Computed values

r2SCAN on r2SCAN+rVV10 geometries run on substrate-free HfO2 film 8 cation layers thick, cut parallel to the (112) plane of the tetragonal P42/nmc crystal, indexed on a 3.6 × 3.6 × 5.2 Å cell, with 1 H2O taken up on each face per 36 Å² cell (remark: not checked against measurements) finished: energy of the uncleaved crystal above the bulk monoclinic phase (space group P21/c) = 147.5 meV per cation
r2SCAN+rVV10 run on amorphous InGaZnO4 with 6.9 OH per nm², O atom (in ClMoO2; bonded to Mo; accepting an H bond from O; one of 2 alike) of reacted MoO2Cl2 (split into ClMoO2 (on O) and Cl (on Ga)), coverage 0.86 per nm² (remark: one small patch, and a learned potential made the glass; the surface is metastable, as it has a lower form; other products may be lower) finished: d(O–Mo) = 1.71 Å, H···A hydrogen-bond length (accepted from O) = 1.88 Å, vertical distance above the highest heavy atom of the adsorbate-free surface = -0.2 Å